Compound	Symmetry	Theory	Result
MnCu$_{2}$Au$_{6}$	#12	r2SCAN	mean Mn Bader volume 10.8 Å3; mean Cu Bader volume 11.7 Å3; mean Au Bader volume 18.4 Å3
SrAu$_{12}$Al$_{6}$	#166	r2SCAN	mean Sr Bader volume 19.6 Å3; mean Au Bader volume 24.5 Å3; mean Al Bader volume 7.0 Å3
SrCaIr$_{2}$N$_{2}$	#115	r2SCAN	mean Sr Bader volume 17.5 Å3; mean Ca Bader volume 12.3 Å3; mean Ir Bader volume 25.4 Å3; mean N Bader volume 12.3 Å3
CsTmS$_{2}$	#166	r2SCAN+rVV10	mean Cs Bader volume 34.0 Å3; mean Tm Bader volume 14.6 Å3; mean S Bader volume 31.0 Å3
ScTi$_{4}$Fe$_{5}$	#123	r2SCAN	mean Sc Bader volume 10.2 Å3; mean Ti Bader volume 9.5 Å3; mean Fe Bader volume 16.5 Å3
C$_{19}$H$_{13}$BrO	#2	r2SCAN+rVV10	mean C Bader volume 10.6 Å3; mean H Bader volume 6.1 Å3; mean O Bader volume 18.1 Å3; mean Br Bader volume 38.4 Å3
CaSn$_{2}$As$_{2}$	#166	r2SCAN+rVV10	mean Ca Bader volume 14.4 Å3; mean Sn Bader volume 25.3 Å3; mean As Bader volume 32.4 Å3
Ag$_{3}$AuSe$_{3}$	#2	r2SCAN	mean Ag Bader volume 19.3 Å3; mean Au Bader volume 24.7 Å3; mean Se Bader volume 25.5 Å3
AgSb$_{2}$TeSe$_{3}$	#166	r2SCAN+rVV10	mean Ag Bader volume 23.5 Å3; mean Sb Bader volume 22.3 Å3; mean Te Bader volume 39.0 Å3; mean Se Bader volume 31.0 Å3
YMgAg$_{4}$	#12	r2SCAN	mean Y Bader volume 15.6 Å3; mean Mg Bader volume 6.5 Å3; mean Ag Bader volume 24.0 Å3
VNi$_{14}$Ga	#123	r2SCAN	mean V Bader volume 9.1 Å3; mean Ni Bader volume 10.9 Å3; mean Ga Bader volume 10.7 Å3
lead carbonate chloride	#127	r2SCAN	mean Pb Bader volume 21.9 Å3; mean C Bader volume 3.3 Å3; mean O Bader volume 13.6 Å3; mean Cl Bader volume 30.4 Å3
La3AgSi2	Pnma	r2SCAN	mean La Bader volume 26.2 Å3; mean Ag Bader volume 23.6 Å3; mean Si Bader volume 31.8 Å3
LaY2Pt	Pnma	r2SCAN	mean La Bader volume 29.9 Å3; mean Y Bader volume 25.1 Å3; mean Pt Bader volume 38.8 Å3
TaAlSi	#43	r2SCAN	mean Ta Bader volume 17.6 Å3; mean Al Bader volume 9.2 Å3; mean Si Bader volume 19.2 Å3
PrCrB$_{4}$	#55	r2SCAN	mean Pr Bader volume 16.5 Å3; mean Cr Bader volume 10.0 Å3; mean B Bader volume 9.5 Å3